At the hybrid DFT (HSE06) level, Mg replacing Al (Mg_Al) in Al4GeO8 (C2/m, #12) (4i Wyckoff site with reduced coordinates (0.24, 0, 0.64)) (remark: further charges may be stable) shows a transition level ε(0/-) measured from the VBM of 0.92 eV and a transition level ε(0/-) measured down from the CBM of 5.03 eV.
According to hybrid DFT (HSE06), an aluminum–oxygen divacancy (V_Al–V_O) in theta-aluminum(III) oxide has a transition level ε(2+/+) measured from the VBM of 0.09 eV, a transition level ε(2+/+) measured down from the CBM of 6.48 eV, a transition level ε(+/0) measured from the VBM of 0.84 eV, a transition level ε(+/0) measured down from the CBM of 5.73 eV, a transition level ε(0/-) measured from the VBM of 1.56 eV and a transition level ε(0/-) measured down from the CBM of 5.01 eV.
At the r2SCAN+rVV10 with HSE06 band edges level, Cl on O's site in V2O3(SeO3)2 (P21/c) (site 4e at 0.06 0.54 0.84) (remark: further charges may be stable) shows a transition level ε(+/0) measured from the VBM of 2.41 eV and a transition level ε(+/0) measured down from the CBM of 0.89 eV.
At the hybrid DFT (HSE06) level, a H interstitial defect (H_i) in Sr4Se3S (R-3m, #166) shows a transition level ε(+/-) measured from the VBM of 1.85 eV and a transition level ε(+/-) measured down from the CBM of 1.25 eV.
According to r2SCAN with HSE06 band edges, Be replacing B (Be_B) in takedaite (tricalcium borate) (remark: further charges may be stable) has a transition level ε(0/-) measured from the VBM of 1.62 eV and a transition level ε(0/-) measured down from the CBM of 5.13 eV.
According to hybrid DFT (HSE06), La on Sr's site in SrTiO3 (R-3c) (remark: By its imaginary polar vibration the perfect crystal would distort at 0 K, and these numbers are for the undistorted form) has a transition level ε(+/0) measured from the VBM of 3.40 eV and a transition level ε(+/0) measured down from the CBM of 0.00 eV.
At the r2SCAN with HSE06 band edges level, C replacing N (C_N) in GaAl3N4 (Cm, #8) (2a position with (x, y, z) = (0.44, 0, 0.76)) shows a transition level ε(0/-) measured from the VBM of 1.67 eV and a transition level ε(0/-) measured down from the CBM of 3.22 eV.
According to r2SCAN with HSE06 band edges, Al on Zr's site in HfZrO4 (P-1) has a transition level ε(0/-) measured from the VBM of 1.20 eV and a transition level ε(0/-) measured down from the CBM of 4.18 eV.